Computed values

compound & space group & functional & remark & net magnetic moment μ [Bohr magnetons per atom] \\
\hline
Y$_{3}$GaSi$_{3}$ (yttrium gallium silicide) & Imm2 & r2SCAN & - & 0.00 \\
Nb$_{2}$S$_{3}$ (niobium sulfide) & P2$_{1}$/m & r2SCAN & the magnetic order is undecided & 0.03 \\